| Compound | Symmetry | System | Theory | Remark | Result |
|---|---|---|---|---|---|
| β-Si3N4(0001) with 6.0 OH and 6.0 NH per nm² | - | bis(ethylcyclopentadienyl)ruthenium adsorbed on a full inhibitor layer of bis(dimethylamino)dimethylsilane (bound by SiMe2(NMe2)2 + H* → SiC4H12N* + C2H7N; 2.0 per nm²), 1.50 nm² cell, gas at 10 Pa | transition-state theory on HSE06-D3(BJ)//r2SCAN+rVV10 | not checked against measurements; the slab has a lower form; with estimated vibrations | log10 of the fractional coverage of physisorbed or chemisorbed intact molecules in equilibrium with the gas at 250 °C, not counting reactions -8.7 |
| Cu | Fm-3m | solute Mn on the (111) surface, unreconstructed, with the B step (close-packed, with a triangular microfacet), on the vicinal (332) surface with terraces 11.7 Å wide, one Mn per 7.6 Å of step, with Mn in place of a top-layer Cu atom at the step's foot | r2SCAN+rVV10 on rescaled PBEsol geometries | - | atomic magnetic moment of manganese 3.9 μB |
| organosilicate glass (SiCOH) with one methyl group to each Si (modelled as Si22C22O33H66) | - | one CO2 molecule, at one cell's bottleneck, centred 1.13 Å from the nearest atom of the undisturbed glass, closest contact O to H 2.30 Å | r2SCAN+rVV10 | the glass is a bond-switching model | hop length d over the migration barrier 5.6 Å; max. net displacement of a matrix atom in the diffusion jump 3.0 Å; E<sub>TS</sub> − E(shallower site) for that single hop at coarser settings 0.02 eV; single-jump E<sub>a</sub> from the more stable side (coarser settings) 0.76 eV |
| surface step CH<sub>2</sub>* + O* → CH* + OH* on the (211) face of iridium | - | - | RPBE//rev-vdW-DF2 | not checked against measurements | reaction energy relative to isolated adsorbed species, without coadsorbate interactions 0.00 eV |
| vapor-phase oxidative addition (OA) step RuH<sub>2</sub>(PF<sub>3</sub>)<sub>3</sub> + H<sub>2</sub> → RuH<sub>4</sub>(PF<sub>3</sub>)<sub>3</sub> | - | - | transition-state theory with Eckart tunneling on r2SCAN-D4//ωB97X-D3(BJ) | the same calculation in ωB97M-V missed its lab check on rates; in ωB97M-V at 300 °C it's limited by collisions, so only an upper bound; overstated, as the saddle lies below the reactants; may be far slower at low pressure | log₁₀[k<sub>∞</sub>(100 °C)/(cm³ molec⁻¹ s⁻¹)] -8.8; log₁₀[k<sub>∞</sub>(200 °C)/(cm³ molec⁻¹ s⁻¹)] -8.8; log₁₀[k<sub>∞</sub>(300 °C)/(cm³ molec⁻¹ s⁻¹)] -8.7; log₁₀[k<sub>∞</sub>(400 °C)/(cm³ molec⁻¹ s⁻¹)] -8.7 |
| clean TiN(100) | - | reaction Mo(PhEt)2 → Mo(PhEt)* + PhEt* (Mo(PhEt)2 = bis(ethylbenzene)molybdenum) at a full inhibitor layer of 3-hexyne (bound by hexyne → C6H9* + ½ H2; 2.8 per nm²), less one molecule per cell,, 1.78 nm² cell | r2SCAN+rVV10 | not checked against measurements; a structure isn't fully relaxed; other bonds change too; the inhibitors move aside, over an unknown barrier | energy of the adsorbed products relative to the separated reactants -0.81 eV |
| Pd<sub>5</sub>ZnP | P4/mmm, #123 | - | PBEsol + Boltzmann transport | the same calculation in r2SCAN missed its lab check | electrical resistivity due to phonon scattering at 295 K, current along a 14.8 micro-ohm cm; electron-phonon resistivity at 295 K along [001] 11.6 micro-ohm cm; direction-averaged phonon-limited resistivity at 295 K 13.6 micro-ohm cm |
| Pca2₁ HfO<sub>2</sub> with 6.25% In on cation sites, compensated by vacancies on 1.56% of O sites | - | stress-free, one quasi-random Hf30In2O63 cell, uniform polarization reversal through the tetragonal structure | DFT-r2SCAN | the same calculation in r2SCAN+rVV10 missed its lab check; real films switch at far lower fields | intrinsic coercive field for forward switching, from the steepest slope of the energy path 16.1 MV/cm; intrinsic switching field from the maximum slope of the energy path, backward 16.3 MV/cm |